Calculated properties

Zr4C3 [C2/m], dilute W solute
functional: r²SCAN
heat of solution of W: 1.03 eV
heat of solution of W at saturation: 1.12 eV
change of volume by one atom of W: -6.5 Å³

Fe2Ir3 [R-3m, no. 166], W in dilute solid solution
functional: r²SCAN
heat of solution of W: -0.41 eV
heat of solution of W at saturation: 0.97 eV
change of volume by one atom of W: 2.1 Å³